First-principles data

the reaction SiH2OC(CF3)(CHC(CF3)(O))* → SiHOC(CF3)(CHC(CF3)(O))* + H* on Ir(100) / optB88-vdW//rev-vdW-DF2 (remark: not checked against measurements) / reaction energy E_rxn, non-interacting separate adsorbates -1.12 eV